Ba3Mg4Zn2Sb6 (space group P31m) by GGA-PBEsol => hole effective mass m_h* harmonically averaged over directions 0.175 m_e, mixing enthalpy with respect to P-3m1 BaZn2Sb2 and P-3m1 BaMg2Sb2 10.14 meV/atom
As3 Cu4 La2 P1 (space group No. 38) by GGA-PBEsol => near-Fermi-level density of states (DOS, window half-width ≈ 0.4 eV) 0.361 states/eV per atom, mixing enthalpy with respect to I4/mmm LaCu2P2 and I4/mmm LaCu2As2 -0.087 meV/atom
At2 Cl2 Cs2 Sn1(100) (space group No. 139), 5.6 Å slab by GGA-PBEsol => specific surface energy 0.1 J m⁻²
Hf7NbIn4 (space group Cm) by HSEsol (remark: doubtful: the cell and its end members may not have kept one structure) => mixing enthalpy with respect to Cmcm Nb2In and Cmcm Hf2In 0.973 meV/atom
As2 Au1 Pd1 Sr1(100) (space group No. 129), 6.7 Å slab by HSE06 => calculated bandgap energy 0.0 eV
Bi1 Br2 Ca8 Sb1 Te4 (space group No. 21) by PET-MAD-S 1.6+D3(BJ) (machine-learned potential) => V/N 31 Å3/atom
Bi4 Ir4 S1 Te3 (space group No. 146) by r²SCAN (remark: doubtful: the gap is so narrow that the bands may be inverted) => m_e* 0.29 m_e
Engel's salt (KMgH9C2O10), neutral lithium at an interstitial site (Li_{i}), periodic cell with 46 atoms by r2SCAN+D3(BJ)-ATM => net μ_spin per cell 1 μB, largest local magnetic moment (spin contribution) 0.270 μB
Pt9 Sc2 Zn1 (space group No. 123), neutral platinum vacancy (V_{Pt}) (site 2 of 4), periodic cell with 24 atoms by GGA-PBEsol => near-Fermi-level density of states (DOS, window half-width ≈ 0.4 eV) 0.647 states/eV per atom
Au2 Cu4 Mg1 Zn1 (space group No. 21) by r²SCAN => enthalpy of formation -0.2 eV per atom
Hf3Zr9Mo3C13F2 (space group P1), far pair by GGA-PBEsol (remark: doubtful: the cell, or its vacuum, may be too small for this result) => defect–defect interaction energy (negative if attractive) -0.514 eV
Ir1 Si1 Sr1(100) (space group No. 129), 12.2 Å slab by HSEsol => work function 3.2 eV
Cr1 Ti2 Zn1(110) (space group No. 123), 8.7 Å slab by vdW-DF2 => work function 3.9 eV
FeCo3Ni2 (space group P3m1), (11-20) surface, 3.7 Å film by GGA-PBEsol => ⟨d_NN⟩ 2.316 Å, vertical distance between the film's topmost and bottommost nuclei 2.386 Å, minimum distance between any two atoms 2.219 Å
Ag5 Al3 (space group No. 160), gallium-for-aluminum substitution (Ga_{Al}) (site 1 of 3), 1/12 substitution by AM05 (remark: doubtful: it includes the strain energy of another functional's geometry) => ΔE_sub 0.1 eV
Ni3 Pt4 W2(100) (space group No. 12), 8.1 Å slab by BLYP => calculated bandgap energy 0.0 eV
Sc4Pd2NiZn (space group R-3m), (11-20) surface, 9.2 Å film by r²SCAN => specific surface energy 1.3 J m⁻²
V16SiC4 (space group C2/m), neutral V vacancy (site 2 of 6), 42-atom cell, from the pure elements by MACE-MPA-0 (machine-learned potential) => formation energy E_f 3.6 eV
wolframite-type ScTaO4 (space group P2/c) by HISS => calculated widest band gap in the vicinity of the Fermi level 6.737 eV, calculated ε(lowest unoccupied) − ε(highest occupied) 6.737 eV
NbCo2Ni2Ag (space group Imm2) by r²SCAN (remark: doubtful) => enthalpy of formation 0.0 eV per atom
R-Nb2O5(010) (space group No. 12), 9.6 Å slab by HSE06 => calculated bandgap energy 3.7 eV; vs experiment: bulk Nb2O5 (phase not stated): band gap 3.48 eV
RuPdGa2 (space group Fm-3m), (110) surface, 8.5 Å film by HSE06 => work function 4.8 eV
B20 NiSi (space group No. 198), niobium-for-silicon substitution (Nb_{Si}), 1/16 substitution by r²SCAN => a-axis length 4.502 Å, mean dopant-site bond length (CN = 7) 2.650 Å, ΔV/V (per-atom volumes) 2.419 %
gamma-TiAl (space group P4/mmm), Hf substituting for Ti, 1 in 16 by GGA-PBEsol => near-Fermi-level density of states (DOS, window half-width ≈ 0.4 eV) 0.893 states/eV per atom